DFT results

- BaAg2C2O6 in P-3: r²SCAN+rVV10 calculated band gap 2.73 eV
- diindium selenide in Pnnm, at a pressure of 4 GPa: BEEF-vdW calculated band gap 0.00 eV
- Y4Co2Sn5 in C2/m: SOGGA11 calculated band gap 0.00 eV
- CsFe2P2 in I4/mmm: r²SCAN+SOC calculated band gap 0.00 eV
- tantalum(IV) selenide in Fmm2, -2% isotropic strain within the (010) plane: HSE06+D3(BJ) calculated band gap 0.00 eV [expt.: unstrained TaSe2 (2H, P63/mmc): band gap 0 eV (a metal, no gap)]
- LuHf2NbO8 in I-4m2: HSE06 calculated band gap 4.23 eV
- gallium orthovanadate in Cmcm, -0.75% uniaxial strain parallel to [100]: PBEsol calculated band gap 3.11 eV
- HfZrV2Se8 in P2/m, at a pressure of 1 GPa: HSE06+D3(BJ) calculated band gap 0.00 eV